Simulation summary

P_Ti substitutional defect at the (113) twin boundary in C54-type TiSi2, substituting on the most open Ti site, one solute atom per 0.72 nm², with a the shortest axis and c the longest by r2SCAN (remark: not checked against measurements; the solute relaxes over 1 Å off that site) → segregation energy from a substitutional site in bulk TiSi2 (negative if bound) -1.94 eV